DFT results

| Formula | Space group | System | experiment | Method | Result |
|---|---|---|---|---|---|
| tetragonal AlAs2B | P-4m2 | ε_biax = +1% in the (001) plane | - | TM | energy relative to the unstrained structure 1.885 meV atom⁻¹; mean biaxial stress (tension positive) 1.681 GPa |
| triclinic Ga2SSeTe2Zn | P1 | - | - | DFT-PBEsol | vL (polycrystal) 3.656 km/s; transverse acoustic velocity vT in polycrystalline form 2.116 km/s; Debye temperature derived from elastic moduli 236.7 K |
| tetragonal SrAgIrGe2 (strontium silver iridium germanide) | I-4m2 | - | - | DFT-r2SCAN | product of resistivity and electron mean free path along the c direction 15.41 10⁻¹⁶ Ω m² |
| tetragonal K2AuH5 (potassium gold hydride) | I4mm | - | - | DFT-r2SCAN | crystallographic density Dx 3.379 g/cc; mean nearest-neighbor separation 1.972 Å; unit-cell edge length a 5.676 Å; lattice parameter c 8.548 Å; average nearest-neighbor distance at the 10-coordinate K site 2.933 Å |
| monoclinic ordered In0.2Ga0.8Sb0.2P0.8 | Cm | - | - | DFT-PBEsol | empirical Vickers hardness estimate 6.444 GPa; vL (polycrystal) 5.248 km/s; transverse acoustic velocity vT in polycrystalline form 3.015 km/s; Debye temperature derived from elastic moduli 352.5 K |
| anduoite (ruthenium diarsenide) | - | - | - | TASK | calculated Eg^dir 1.017 eV |
| 3C-elemental silver | - | +3% biaxial strain in (111), no Poisson relaxation | unstrained Ag (Fm-3m): plasma energy = 9.2 eV (Drude plasma energy), plasma energy = 9 eV (approximate, Drude plasma energy), plasma energy = 9.1 eV (300 K, infrared Drude fit) | optB88-vdW | near-Fermi-level density of states (DOS, window half-width ≈ 0.2 eV) 0.277 states/eV per atom; mean Fermi velocity ⟨vF⟩ 14.17 10⁵ m/s; ħω_p (directional average) 8.935 eV; basal-plane Drude plasma energy ħω_p 8.903 eV; ħω_p,c 9.000 eV; orientationally averaged ρλ figure of merit 8.978 10⁻¹⁶ Ω m² |
| HfGe2TiO8 | Imm2 | - | - | SevenNet-0 (machine-learned potential) | average volume per atom 10.8 Å^3/atom |